{"formula": "HfNI on ZrS3", "xc": "r2SCAN+rVV10", "binding energy [meV/Å²]": 16.05, "spacing [Å]": 3.592, "interface dipole [eV]": -0.024}
{"formula": "vertical GaS/InSe heterostructure of monolayers", "xc": "r2SCAN+rVV10", "binding energy [meV/Å²]": 11.85, "spacing [Å]": 3.472, "interface dipole [eV]": -0.056}
{"formula": "vertical GeS/GaS heterostructure of monolayers", "xc": "r2SCAN+rVV10", "binding energy [meV/Å²]": 15.37, "spacing [Å]": 3.321, "interface dipole [eV]": 0.079}
{"formula": "vertical HfSSe/Sb2Te3 heterostructure of monolayers", "xc": "r2SCAN+rVV10", "binding energy [meV/Å²]": 14.52, "spacing [Å]": 3.499, "interface dipole [eV]": 0.145}
{"formula": "vertical InSe/ZrNCl heterostructure of monolayers", "xc": "r2SCAN+rVV10", "binding energy [meV/Å²]": 11.45, "spacing [Å]": 3.461, "interface dipole [eV]": 0.066}
{"formula": "vertical PtSSe/PtTeS heterostructure of monolayers", "xc": "r2SCAN+rVV10", "binding energy [meV/Å²]": 15.72, "spacing [Å]": 3.32, "interface dipole [eV]": -0.294}
{"formula": "vertical SnSb2Te4/PtSTe heterostructure of monolayers", "xc": "r2SCAN+rVV10", "binding energy [meV/Å²]": 15.03, "spacing [Å]": 3.705, "interface dipole [eV]": 0.061}
{"formula": "vertical GeSe/TiNBr heterostructure of monolayers", "xc": "r2SCAN+rVV10", "remark": "unreliable, as it has next to no gap", "binding energy [meV/Å²]": 14.94, "spacing [Å]": 3.378, "interface dipole [eV]": -0.595}
{"formula": "Bi2Te2S on phosphorene", "xc": "r2SCAN+rVV10", "binding energy [meV/Å²]": 16.59, "spacing [Å]": 3.543, "interface dipole [eV]": -0.054}
{"formula": "vertical PbBi2Te4/In2Se3-oct heterostructure of monolayers", "xc": "r2SCAN+rVV10", "binding energy [meV/Å²]": 13.48, "spacing [Å]": 3.534, "interface dipole [eV]": -0.164}
{"formula": "vertical Sb2Te2Se/PtSTe heterostructure of monolayers", "xc": "r2SCAN+rVV10", "binding energy [meV/Å²]": 15.25, "spacing [Å]": 3.777, "interface dipole [eV]": 0.089}
{"formula": "vertical WSe2/WSi2N4 heterostructure of monolayers", "xc": "r2SCAN+rVV10", "binding energy [meV/Å²]": 19.37, "spacing [Å]": 3.41, "interface dipole [eV]": 0.131}
{"formula": "WTeS on PtS2", "xc": "r2SCAN+rVV10", "binding energy [meV/Å²]": 16.19, "spacing [Å]": 3.326, "interface dipole [eV]": 0.001}
{"formula": "vertical GeBi2Te4/SnS2 heterostructure of monolayers", "xc": "r2SCAN+rVV10", "binding energy [meV/Å²]": 13.49, "spacing [Å]": 3.492, "interface dipole [eV]": -0.182}
{"formula": "vertical HfSeS/MoTe2 heterostructure of monolayers", "xc": "r2SCAN+rVV10", "binding energy [meV/Å²]": 15.44, "spacing [Å]": 3.586, "interface dipole [eV]": 0.114}
{"formula": "vertical HfSSe/InSe heterostructure of monolayers", "xc": "r2SCAN+rVV10", "binding energy [meV/Å²]": 12.84, "spacing [Å]": 3.476, "interface dipole [eV]": 0.044}